According to PBEsol ΔSCF on r2SCAN+rVV10 geometries, a surface Ru atom (bonded to 9 Ru, and to Br of the adsorbate; level with the adsorbate-free surface's top heavy atom; one of 9 alike) beside reacted SiBr4 (split into BrSi (on Ru) and 3 × Br (on Ru)) on clean Ru(0001) surface (adsorbed at an areal density of 0.99/nm²) (remark: its lab check passed, but had no case like this; other products may be lower) has a Ru 3d5/2 core-electron binding energy (CEBE) from EF on a scale anchored to one measured line of 279.77 eV and a XPS chemical shift of Ru 3d5/2 from the substrate component of -0.22 eV. According to PBEsol ΔSCF on r2SCAN+rVV10 geometries, a surface Ru atom (bonded to 6 Al and 4 Ru, and to 3 C and Ru of the adsorbate; 0.4 Å above the adsorbate-free surface's top heavy atom) beside intact adsorbed Ru(EtCp)2 on clean RuAl(110) (adsorbed at an areal density of 1.00/nm²) (remark: its lab check passed, but had no case like this; partly dissociated, with a bond stretched by over 18%; its calibration, in a metal, may not carry over; at best metastable, as a reacted form is lower) has a Ru 3d5/2 core-electron binding energy (CEBE) from EF on a scale anchored to one measured line of 279.44 eV.